Simulation summary

HSEsol predicts that neutral antisite Na on the Sn sublattice (Na_Sn) (3-fold site) in Cl6KNaSn2 [R3] (30-site supercell) has a calculated widest band gap in the vicinity of the Fermi level of 2.454 eV and a calculated occupied-unoccupied gap of 0.000 eV.